[ωB97M-V/SMD//B3LYP-D4 with no outer waters] triply charged cation [Al(H2O)6]³⁺ in water, octahedral, S = 0: lowest Wiberg bond order from Al to water = 0.37, highest Wiberg bond order from Al to water = 0.38